DFT results

Q: What does r2SCAN+rVV10 give for GeP in R-3m, no. 166?
A: The colour CIELAB (L*) is 67, the colour CIELAB (a*) is 0.00, the colour CIELAB (b*) is -3 and the colour CIELAB (C*) is 3.

Q: What does DFT (r2SCAN) give for TiPdZn₆ in P4/mmm, no. 123?
A: The colour CIELAB (L*) is 80, the colour CIELAB (a*) is -1, the colour CIELAB (b*) is 2 and the colour CIELAB (C*) is 2.

Q: What does DFT (r2SCAN) give for Ni₂AuGa in P4/mmm, no. 123?
A: The colour CIELAB (L*) is 81, the colour CIELAB (a*) is 2, the colour CIELAB (b*) is 6 and the colour CIELAB (C*) is 6.

Q: What does r2SCAN+rVV10 give for Sc₅MgSb₆ in C2/m, no. 12?
A: The colour CIELAB (L*) is 71, the colour CIELAB (a*) is -1, the colour CIELAB (b*) is -1 and the colour CIELAB (C*) is 1.

Q: What does DFT (r2SCAN) give for W₇Mo₅ in Cmmm, no. 65?
A: The colour CIELAB (L*) is 80, the colour CIELAB (a*) is 0.00, the colour CIELAB (b*) is 2 and the colour CIELAB (C*) is 2.

Task: estimate the DFT (r2SCAN) result for Pt₅Ge₂ in P4/mmm, no. 123.
Answer: colour CIELAB (L*) 85, colour CIELAB (a*) 0.00, colour CIELAB (b*) 1 and colour CIELAB (C*) 1

Task: estimate the DFT (r2SCAN) result for Pd₂PtBi in Pmma, no. 51.
Answer: colour CIELAB (L*) 82, colour CIELAB (a*) 1, colour CIELAB (b*) 3 and colour CIELAB (C*) 3

Q: What does DFT (r2SCAN) give for BaPt₃Al₅ in Cmcm, no. 63?
A: The colour CIELAB (L*) is 78, the colour CIELAB (a*) is 6, the colour CIELAB (b*) is 15 and the colour CIELAB (C*) is 16.

Q: What does DFT (r2SCAN) give for TaAlGe in Fdd2, no. 43?
A: The colour CIELAB (L*) is 74, the colour CIELAB (a*) is 3, the colour CIELAB (b*) is 4 and the colour CIELAB (C*) is 5.

Q: What does DFT (r2SCAN) give for Cs₂ScU₃O₁₂ in R-3m, no. 166?
A: The colour CIELAB (L*) is 43, the colour CIELAB (a*) is 1, the colour CIELAB (b*) is -9 and the colour CIELAB (C*) is 9.

Task: estimate the DFT (r2SCAN) result for La2RuAl3 in R-3m.
Answer: colour CIELAB (L*) 81, colour CIELAB (a*) 0.00, colour CIELAB (b*) 4 and colour CIELAB (C*) 4

Task: estimate the DFT (r2SCAN) result for YPd₆Sn in P4/mmm, no. 123.
Answer: colour CIELAB (L*) 81, colour CIELAB (a*) -1, colour CIELAB (b*) 3 and colour CIELAB (C*) 3

Task: estimate the DFT (r2SCAN) result for Mo4Zn5 in I4/mmm.
Answer: colour CIELAB (L*) 77, colour CIELAB (a*) 2, colour CIELAB (b*) -2 and colour CIELAB (C*) 2

Q: What does DFT (r2SCAN) give for Y₆SiAs₂Se₃ in C2/m, no. 12?
A: The colour CIELAB (L*) is 59, the colour CIELAB (a*) is 1, the colour CIELAB (b*) is -3 and the colour CIELAB (C*) is 3.

Task: estimate the DFT (r2SCAN) result for RhBiSb in P2₁/c, no. 14.
Answer: colour CIELAB (L*) 79, colour CIELAB (a*) 0.00, colour CIELAB (b*) -2 and colour CIELAB (C*) 2

Q: What does DFT (r2SCAN) give for ZrNiAl3 in Pnma?
A: The colour CIELAB (L*) is 76, the colour CIELAB (a*) is 1, the colour CIELAB (b*) is 0.00 and the colour CIELAB (C*) is 1.

Q: What does DFT (r2SCAN) give for Ti₄CP₂N in P-3m1, no. 164?
A: The colour CIELAB (L*) is 76, the colour CIELAB (a*) is 0.00, the colour CIELAB (b*) is -1 and the colour CIELAB (C*) is 1.

Q: What does DFT (r2SCAN) give for MgZr₂Nb in P4/mmm, no. 123?
A: The colour CIELAB (L*) is 78, the colour CIELAB (a*) is -5, the colour CIELAB (b*) is 0.00 and the colour CIELAB (C*) is 5.

Task: estimate the DFT (r2SCAN) result for NiMnTe in F-43m.
Answer: colour CIELAB (L*) 74, colour CIELAB (a*) -2, colour CIELAB (b*) -3 and colour CIELAB (C*) 4

Task: estimate the r2SCAN+rVV10 result for RbMnSe₂ in I-4m2, no. 119.
Answer: colour CIELAB (L*) 36, colour CIELAB (a*) -1, colour CIELAB (b*) -19 and colour CIELAB (C*) 19

Task: estimate the DFT (r2SCAN) result for ordered Zr₀.₅Ti₀.₅Ta in F-43m, no. 216.
Answer: colour CIELAB (L*) 71, colour CIELAB (a*) 9, colour CIELAB (b*) -1 and colour CIELAB (C*) 9

Task: estimate the DFT (r2SCAN) result for CaLaZnAl in F-43m, no. 216.
Answer: colour CIELAB (L*) 84, colour CIELAB (a*) -4, colour CIELAB (b*) -4 and colour CIELAB (C*) 5

Task: estimate the DFT (r2SCAN) result for Sr₂AgIn in P2₁/m, no. 11.
Answer: colour CIELAB (L*) 78, colour CIELAB (a*) 3, colour CIELAB (b*) 13 and colour CIELAB (C*) 13

Task: estimate the DFT (r2SCAN) result for Mo3Co2N in P4132.
Answer: colour CIELAB (L*) 83, colour CIELAB (a*) 0.00, colour CIELAB (b*) 2 and colour CIELAB (C*) 2

Q: What does DFT (r2SCAN) give for Y₂RuSi₂ in P4/mbm, no. 127?
A: The colour CIELAB (L*) is 72, the colour CIELAB (a*) is -1, the colour CIELAB (b*) is -2 and the colour CIELAB (C*) is 3.

Q: What does DFT (r2SCAN) give for GdIn in P4/mmm, no. 123?
A: The colour CIELAB (L*) is 77, the colour CIELAB (a*) is -3, the colour CIELAB (b*) is 1 and the colour CIELAB (C*) is 3.

Task: estimate the DFT (r2SCAN) result for CrRuPt2 in P4/mmm.
Answer: colour CIELAB (L*) 84, colour CIELAB (a*) 0.00, colour CIELAB (b*) -3 and colour CIELAB (C*) 3

Q: What does DFT (r2SCAN) give for Cu₂NbGe in P4/mmm, no. 123?
A: The colour CIELAB (L*) is 73, the colour CIELAB (a*) is 0.00, the colour CIELAB (b*) is 0.00 and the colour CIELAB (C*) is 1.

Q: What does DFT (r2SCAN) give for Ag5SeF4 in I4/m?
A: The colour CIELAB (L*) is 43, the colour CIELAB (a*) is -1, the colour CIELAB (b*) is -1 and the colour CIELAB (C*) is 2.

Q: What does DFT (r2SCAN) give for Ca₅Pt₄Au in P4/mmm, no. 123?
A: The colour CIELAB (L*) is 87, the colour CIELAB (a*) is 0.00, the colour CIELAB (b*) is 10 and the colour CIELAB (C*) is 10.

Q: What does r2SCAN+rVV10 give for BaRhBiSb in P4/nmm?
A: The colour CIELAB (L*) is 73, the colour CIELAB (a*) is 8, the colour CIELAB (b*) is 5 and the colour CIELAB (C*) is 10.

Task: estimate the r2SCAN+rVV10 result for La₂AuSb in Cmcm, no. 63.
Answer: colour CIELAB (L*) 69, colour CIELAB (a*) 2, colour CIELAB (b*) 2 and colour CIELAB (C*) 2